- (0001)-oriented wurtzite Zn0.67Mg0.33O between short-circuited aluminum-terminated CoAl(001) electrodes, 8 cation planes thick, ordered alloy with zigzag chains of the rarer cation, CsCl-type CoAl strained to fit the film, single domain, at the interface that the polarization points away from: r²SCAN+rVV10 (remark: not checked against measurements; an interface reacted) areal density of contacts from the film's O to the electrode's Al 11.0 per nm², shortest length of contacts from the film's O to the electrode's Al 1.79 Å, mean length of contacts from the film's O to the electrode's Al 1.81 Å, areal density of contacts from the film's Zn to the electrode's Al 1.2 per nm², shortest length of contacts from the film's Zn to the electrode's Al 2.56 Å, mean length of contacts from the film's Zn to the electrode's Al 2.56 Å
- RuAl(110)/Pca2_1-Hf0.5Zr0.5O2(001)/RuAl(110) heterostructure under short-circuit boundary conditions, 10 cation planes thick, ordered alloy, CsCl-type RuAl strained to fit the film, abrupt single-domain model, polarization counted from cubic fluorite, at the interface that the polarization points away from: r²SCAN+rVV10 (remark: not checked against measurements) areal density of contacts from the film's O to the electrode's Al 7.6 per nm², shortest length of contacts from the film's O to the electrode's Al 1.83 Å, mean length of contacts from the film's O to the electrode's Al 1.86 Å, areal density of contacts from the film's O to the electrode's Ru 11.4 per nm², shortest length of contacts from the film's O to the electrode's Ru 2.14 Å, mean length of contacts from the film's O to the electrode's Ru 2.22 Å
- shorted capacitor with a tetragonal BaTiO3 (001) ferroelectric layer (P4mm) on SrRuO3(001) with SrO termination and under Al(001), 17 cation planes thick, ending in TiO2, cubic perovskite SrRuO3 and fcc Al strained to fit the film, abrupt single-domain model, polarized away from the top interface, reached by spontaneous reversal from the opposite polarity, at the interface that the polarization points away from: r²SCAN+rVV10 (remark: not checked against measurements; an electrode reconstructed) areal density of contacts from the film's O to the electrode's Al 12.7 per nm², shortest length of contacts from the film's O to the electrode's Al 1.88 Å, mean length of contacts from the film's O to the electrode's Al 1.88 Å, areal density of contacts from the film's Ti to the electrode's Al 25.4 per nm², shortest length of contacts from the film's Ti to the electrode's Al 2.91 Å, mean length of contacts from the film's Ti to the electrode's Al 2.92 Å